crystal & case & functional & remark & result \\
\hline
gas-phase ion-pair formation e⁻ + InH3(OMe2) → InH2(OMe2)⁺ + H⁻ + e⁻ & - & ωB97M-V//ωB97X-D3(BJ) & not checked against measurements & 0 K thermochemical threshold energy 7.93 eV \\
O at the Ir Σ11 (113) symmetric tilt GB with [1$\bar{1}$0] tilt axis (fcc) & one impurity atom per 0.86 nm² & DFT-PBEsol & the same calculation in r2SCAN missed its lab check & solute binding energy at the most stable site relative to a substitutional site in bulk Ir, negative if bound -0.71 eV \\